Calculations on Al$_{Ge}$ (next to 2 Ge and 2 Sn) in Ge$_{5}$Si$_{2}$Sn$_{5}$ (Pm, #6) (1 in 10) with r2SCAN yield a unit-cell edge length a of 7.385 Å, a b lattice parameter of 4.248 Å, a unit-cell parameter c of 10.43 Å, an average distance from the dopant site to its 4 nearest neighbors of 2.594 Å and a change in cell volume per atom of 0.143 %.
When O2Pb (plattnerite, P42/mnm) is measured, the formation enthalpy is -277.4 kJ/mol (298.15 K). With PBEsol, we obtain for O$_{2}$Pb (Pnma, #62) a formation energy of -0.89 eV per atom.
With HSE06, we obtain for Sc8Pt4Cu2ZnCd (P2/m) a formation energy of -0.90 eV per atom.
Calculations on neutral V$_{Mg}$ (8-fold site) in Cu$_{4}$Mg$_{3}$Zr (R-3m, #166) (32-atom cell, from the pure elements) with r2SCAN+SOC (remark: doubtful: it includes the strain energy of another functional's geometry) yield a formation enthalpy of 2.05 eV.